DFT results

Formula	Space group	Case	Theory	Remark	Equilibrium activation energy of diffusion by Ta vacancies, from its most stable site (Ta-rich) [eV]	Equilibrium activation energy of diffusion by Ta vacancies, from its most stable site (N-rich) [eV]
Ta2N	P-31m	dissolved Ir, rich limits set by the pure elements or spontaneous vacancies, ignoring other compounds	r²SCAN	this method missed its lab check	5.36	3.82
TaN	P-6m2	Os in solid solution, rich limits set by the pure elements or spontaneous vacancies, ignoring other compounds	RPBE on r2SCAN geometries	the same calculation in r2SCAN missed its lab check	5.43	3.54